First-principles data

formula; symmetry; theory; remark; net moment [μB per atom]
orthorhombic TcSrBaO5; Pnma; r2SCAN meta-GGA; the magnetic order is undecided; 0.00
tetragonal SrTa2O6 (strontium metatantalate); I4/mmm; r2SCAN meta-GGA; -; 0.00
ZrTeF2; P4/nmm; r2SCAN meta-GGA; -; 0.00
α-YSF; P4/nmm; r2SCAN meta-GGA; -; 0.00
tetragonal Ir2BaC; P4/mmm; r2SCAN meta-GGA; -; 0.00
triclinic Mo3MnNi2Sr6O18; P-1; r2SCAN meta-GGA; -; 0.00
rock-salt PbSe; Fm-3m; HSEsol; -; 0.00
Sr3P2H4; C2/m; r2SCAN+rVV10; -; 0.00
triclinic Sn3CdAg7GdTe4Se8; P1; r2SCAN+rVV10; the magnetic order is undecided; 0.29
Y2MgAl; Fm-3m; r2SCAN meta-GGA; -; 0.00
triclinic Pt4Pa3Y; P-1; r2SCAN meta-GGA; -; 0.00
monoclinic Sn5Te6; C2/m; r2SCAN meta-GGA; -; 0.00